Simulation summary

Q: What does HSE06 give for neutral antisite nickel on the gallium sublattice in LaNi3GaB (#162) (36-atom cell)?
A: The density of states within about 0.4 eV of the Fermi level is 0.426 states/eV per atom.

Task: estimate the r2SCAN+D3(BJ) result for Hf2TaSn2Se10 (#12).
Answer: density of states within about 0.4 eV of the Fermi level 0.172 states/eV per atom

Q: What does r2SCAN-L give for substitutional zinc on the platinum site (site 1 of 4) in CoPt4Ni3Si8 (#6) (1 in 8)?
A: The density of states within about 0.4 eV of the Fermi level is 0.286 states/eV per atom.

Experiment gives Co2MnGa (Fm-3m) an ordered moment of 3 μB (L21, for Mn).
Task: estimate the optB88-vdW result for Heusler Co2MnGa.
Answer: density of states within about 0.4 eV of the Fermi level 0.716 states/eV per atom, spin polarisation near the Fermi level 59.14 % and largest spin moment on one atom 2.669 μB

Task: estimate the PBEsol result for Hf5Si3 (#193).
Answer: density of states within about 0.4 eV of the Fermi level 0.475 states/eV per atom

Q: What does r2SCAN+SOC give for Fe substituting for Ni in PdNi2Ge4 (R-3m) (1 in 8)?
A: The density of states within about 0.4 eV of the Fermi level is 0.369 states/eV per atom.

Q: What does HSE06 give for La8CoCu2 (#12)?
A: The density of states within about 0.4 eV of the Fermi level is 0.888 states/eV per atom.

Q: What does LDA give for substitutional tungsten on the molybdenum site in cubic Mo4GaS8 (25% W)?
A: The density of states within about 0.4 eV of the Fermi level is 0.524 states/eV per atom, the net spin moment of the cell is 0.000 μB and the largest spin moment on one atom is 0.000 μB.

Q: What does HSE06 give for Ge2Si2C (Imm2)?
A: The density of states within about 0.4 eV of the Fermi level is 0.044 states/eV per atom.

Q: What does SCAN+rVV10 give for Cd substituting for Cu (site 3 of 3) in Cu2C3S3 (P-1) (1 in 8) (remark: doubtful: the average over energy may be far from the value at the Fermi level itself, and can even change the other way)?
A: The density of states within about 0.4 eV of the Fermi level is 0.141 states/eV per atom.

Task: estimate the PBEsol result for SrZn3Ga9 (#12).
Answer: density of states within about 0.4 eV of the Fermi level 0.348 states/eV per atom, shear modulus (Hill average) 11.59 GPa, Young's modulus (Hill average) 32.57 GPa and Poisson's ratio (Hill average) 0.405

Task: estimate the HSE06 result for ordered Mg0.875Zn0.125 (#187) (remark: doubtful).
Answer: density of states within about 0.4 eV of the Fermi level 0.280 states/eV per atom

Q: What does r²SCAN give for substitutional germanium on the aluminum site (site 4 of 4) in TiNb2Al9 (#69) (1 in 27)?
A: The density of states within about 0.4 eV of the Fermi level is 0.243 states/eV per atom.

Q: What does v2-sregTM give for substitutional antimony on the silicon site (site 3 of 3) in Nb2Si3C5 (#156) (8.33% Sb)?
A: The density of states within about 0.4 eV of the Fermi level is 0.342 states/eV per atom.

Task: estimate the r²SCAN result for Ti4AuC2Sb (#187).
Answer: density of states within about 0.4 eV of the Fermi level 0.615 states/eV per atom

Task: estimate the HISS result for Ti2InS (#160).
Answer: density of states within about 0.4 eV of the Fermi level 0.538 states/eV per atom

Task: estimate the r2SCAN+D3(BJ) result for Mg substituting for In in Pd2ZnIn (P4/mmm) (1 in 8).
Answer: density of states within about 0.4 eV of the Fermi level 0.358 states/eV per atom

Task: estimate the SG4 result for a neutral Pd-on-Al antisite in NbPd5Al (P4/mmm) (28-atom cell).
Answer: density of states within about 0.4 eV of the Fermi level 0.302 states/eV per atom

Q: What does PBEsol give for Sr2AuIn6 (P-3)?
A: The density of states within about 0.4 eV of the Fermi level is 0.476 states/eV per atom.

Q: What does vdW-DF-cx give for Au7CuAl2 (#139)?
A: The density of states within about 0.4 eV of the Fermi level is 0.308 states/eV per atom.

Q: What does HSEsol give for substitutional chlorine on the selenium site in MoCu3Se4 (#215) (1 in 16)?
A: The density of states within about 0.4 eV of the Fermi level is 0.537 states/eV per atom.

Task: estimate the rev-vdW-DF2 result for W substituting for Nb in NbAl5 (C2/c) (1 in 6) (remark: doubtful: the average over energy may be far from the value at the Fermi level itself, and can even change the other way).
Answer: density of states within about 0.4 eV of the Fermi level 0.262 states/eV per atom

Task: estimate the HISS result for a neutral germanium interstitial in Y8Ge3PS4 (#166) (32-atom cell).
Answer: density of states within about 0.4 eV of the Fermi level 0.181 states/eV per atom

Task: estimate the HISS result for neutral hydrogen in an interstitial position in Ta2NbMoB4 (#38) (24-atom cell).
Answer: density of states within about 0.4 eV of the Fermi level 0.248 states/eV per atom